V4AlC3 MAX phase, (10-10) surface
functional: the study of adsorption in HSE06 (starting from r2SCAN's structures)
DFT-HSE06 adsorption energy of atomic oxygen: -1.74 eV

L12 Cu3Au, (111) surface
functional: the study of adsorption in HSE06 (starting from r2SCAN's structures)
DFT-HSE06 adsorption energy of atomic oxygen: 1.44 eV
OH adsorption energy (HSE06): 0.30 eV
difference in adsorption energy (O minus OH) at the HSE06 level: 1.14 eV

Ca2SbN3 (#12), (10-1) surface
functional: the study of adsorption in HSE06 (starting from r2SCAN+rVV10's structures)
DFT-HSE06 adsorption energy of atomic oxygen: 0.78 eV
DFT-HSE06 adsorption energy of atomic sulfur: -0.96 eV
E_ads(O) − E_ads(S) (HSE06): 1.74 eV

Mo5InB5 (#65), (010) surface
functional: the study of adsorption in HSE06 (starting from r2SCAN's structures)
DFT-HSE06 adsorption energy of atomic oxygen: 1.24 eV

Mg4CdTe5 (#156), (11-20) surface
functional: the study of adsorption in HSE06 (starting from r2SCAN+rVV10's structures)
DFT-HSE06 adsorption energy of atomic oxygen: 1.12 eV
DFT-HSE06 adsorption energy of atomic sulfur: 0.46 eV
E_ads(O) − E_ads(S) (HSE06): 0.66 eV

Ta5Ru6Sn (P2/m), (001) surface
functional: the study of adsorption in HSE06 (starting from r2SCAN's structures)
DFT-HSE06 adsorption energy of atomic oxygen: -2.52 eV

YPb2Sn (#63), (010) surface
functional: the study of adsorption in HSE06 (starting from r2SCAN's structures)
DFT-HSE06 adsorption energy of atomic oxygen: 0.41 eV

AgBiSe2 (#227), (100) surface
functional: the study of adsorption in HSE06 (starting from r2SCAN's structures)
DFT-HSE06 adsorption energy of atomic oxygen: 2.09 eV
DFT-HSE06 adsorption energy of atomic sulfur: 0.83 eV
E_ads(O) − E_ads(S) (HSE06): 1.26 eV

Sr3AlN3 (P21/c), (11-1) surface
functional: the study of adsorption in HSE06 (starting from r2SCAN+rVV10's structures)
DFT-HSE06 adsorption energy of atomic oxygen: -0.04 eV
DFT-HSE06 adsorption energy of atomic sulfur: -2.44 eV
E_ads(O) − E_ads(S) (HSE06): 2.40 eV

Ga2AlAs3 (#31), (010) surface
functional: the study of adsorption in HSE06 (starting from r2SCAN+rVV10's structures)
DFT-HSE06 adsorption energy of atomic oxygen: 1.28 eV
DFT-HSE06 adsorption energy of atomic sulfur: 0.07 eV
E_ads(O) − E_ads(S) (HSE06): 1.21 eV

GaSiAs (#31), (010) surface
functional: the study of adsorption in HSE06 (starting from r2SCAN's structures)
DFT-HSE06 adsorption energy of atomic oxygen: 1.30 eV
DFT-HSE06 adsorption energy of atomic sulfur: 0.00 eV
E_ads(O) − E_ads(S) (HSE06): 1.30 eV

TlIn7P8 (#111), (110) surface
functional: the study of adsorption in HSE06 (starting from r2SCAN+rVV10's structures)
remark: on one of two sides that nearly tie
DFT-HSE06 adsorption energy of atomic oxygen: 0.94 eV
E_ads(O) − E_ads(S) (HSE06): 0.98 eV

ZnSiSe (#31), (010) surface
functional: the study of adsorption in HSE06 (starting from r2SCAN's structures)
DFT-HSE06 adsorption energy of atomic oxygen: 2.55 eV
DFT-HSE06 adsorption energy of atomic sulfur: 0.85 eV
E_ads(O) − E_ads(S) (HSE06): 1.70 eV